According to MS2, GaSO3H (P-1, #2) has an orientationally averaged effective hole mass (harmonic average) of 2.861 mₑ.
At the rev-vdW-DF2 level, the point defect V_{Ga}^× in BaPd3Ga2 (P6/mmm, #191) (36-site supercell) shows a DOS near EF (about ±0.4 eV) of 0.337 states/eV per atom.
According to PBEsol, TiVC (R3m, #160) has a volume per atom of 11.7 Å^3/atom.
At the MS-PBEl level, the point defect Ta_{Hf} in HfNbZn2 (P4/mmm, #123) (1/8 substitution) shows a DOS near EF (about ±0.4 eV) of 0.592 states/eV per atom.
At the DD-RSH-CAM level, the point defect Y_{Sn} in dicalcium stannate (Pbam, #55) (1/4 substitution) (remark: doubtful: the step to a band edge, which was taken from another method's bands, may not hold here) shows a calculated highest occupied to lowest unoccupied eigenvalue gap of 1.995 eV.
At the PBEsol level, La3Pd2Sn4 (C2/m, #12) shows a ΔEf of -0.87 eV atom⁻¹.
At the PBEsol level, the Sc2AuAl3 (10-10) surface (P63/mmc, #194) (4.6 Å thick) shows a specific surface energy of 1.47 J/m².
At the PBEsol level, MnPdP (P-62m, #189) shows a DOS near EF (about ±0.4 eV) of 0.627 states/eV per atom, a spin polarization P close to the Fermi level of -48.73 % and a largest local magnetic moment (spin contribution) of 1.990 μB.